First-principles data

According to transition-state theory on r2SCAN+rVV10, the reaction O-Zr(NMe2)3* + H2O + H2O → O-Zr(NMe2)2(OH)* + HNMe2 + H2O (co-reactant's ligand exchange; following O-H* + Zr(NMe2)4 → O-Zr(NMe2)3* + HNMe2; the grafted Zr is bonded to one O and one OH of the surface) on silanol-terminated SiO2(101) in the α-cristobalite structure, α_OH = 4.9 OH/nm² (single silanols only) (1.63 nm² cell) (remark: this method missed its lab check on barriers; a barrierless path may exist; the products lie above the transition state) has a log10 k (s⁻¹) for barrier crossing from the adsorbed state, 100 °C of 11.3, a log10 k (s⁻¹) for barrier crossing from the adsorbed state, 200 °C of 11.5, a log10 k (s⁻¹) for barrier crossing from the adsorbed state, 300 °C of 11.6 and a log10 k (s⁻¹) for barrier crossing from the adsorbed state, 400 °C of 11.7.

At the transition-state theory on RPBE//r2SCAN+rVV10 level, the etch step (*Si)GeHCl2 → *SiH + GeCl2(g) (GeCl2 leaving) on H-covered Si(111) with one adatom bound to each topmost Si (1.15 nm² cell) (remark: r2SCAN+rVV10 missed its lab check on barriers) shows a common logarithm of the barrier-crossing rate coefficient in s⁻¹ at 25 °C of -10.8, a common logarithm of the barrier-crossing rate coefficient in s⁻¹ at 250 °C of -0.7 and a common logarithm of the barrier-crossing rate coefficient in s⁻¹ at 600 °C of 4.7.

According to transition-state theory on rev-vdW-DF2//r2SCAN+rVV10, the reaction Cl* + H* → HCl(g) (recombinative desorption) at the two atoms of one dimer (Ge-Cl and Ge-H) on otherwise H-covered Si(001)-2×1, with its top two layers of Ge (2.36 nm² cell) (remark: r2SCAN+rVV10 missed its lab check on barriers; the products lie above the transition state) has a lg(k/s⁻¹) at 400 °C of 2.1, a lg(k/s⁻¹) at 600 °C of 4.6, a lg(k/s⁻¹) at 800 °C of 6.2 and a lg(k/s⁻¹) at 1000 °C of 7.4.